Computed values

compound & system & functional & remark & intensity-weighted average harmonic wavenumber [cm⁻¹] & harmonic frequency with H replaced by D [cm⁻¹] \\
\hline
amorphous SiO2 with 4.1 OH/nm² & band of the Si-O stretch of OH bonded to Si (mixed with the antisymmetric Si-O stretch of O bonded to two Si; the lower in wavenumber of 2 such; 2 modes per cell) at the reacting site after the step O-H* + O-SiMe2(NMe2)* → (O)2SiMe2* + HNMe2 (earlier: SiMe2(NMe2)2 binds at O-H and loses NMe2 as HNMe2), 1.5 nm² supercell & r²SCAN+rVV10 & such values missed their lab check in r2SCAN+rVV10; one small patch, and a learned potential made the glass; the product may have lower forms & 981 & 986 \\